DFT results

Calculations on GdScWO6 (P321) with r2SCAN+U yield a formation energy from the elements of -3.23 eV per atom.